Computed values

formula, symmetry, case, functional, displacement d_max of the most displaced host atom [Å]
Cu1 Ga1 Mg3 Y3 Zn1, P3, "neutral gallium interstitial, 27 atoms/cell", r2SCAN meta-GGA, 2.886
Sr2Mg5Si3, P4mm, "neutral Si vacancy (site 2 of 3), 30-atom cell", r2SCAN meta-GGA, 0.089
TlMnAlF6, P312, "neutral Al interstitial, 27-atom cell", HSE06 hybrid DFT, 1.711
ε-Ti2N, P42/mnm, "neutral hydrogen in an interstitial position, 24 atoms/cell", r2SCAN meta-GGA, 0.024
BaPbZr2O6, Cm, "neutral Cu interstitial, 30-atom cell", r2SCAN meta-GGA, 0.972
Al3 Ga1 In3 P7, Imm2, "neutral lithium in an interstitial position, 28 atoms/cell", r2SCAN meta-GGA, 0.098
O7 Si2 V1 Zr1, C2, "neutral hydrogen in an interstitial position, 33 atoms/cell", r2SCAN meta-GGA, 0.445
Bi2 Rh3 S2, I213, "neutral bismuth interstitial, 28 atoms/cell", r2SCAN meta-GGA, 2.475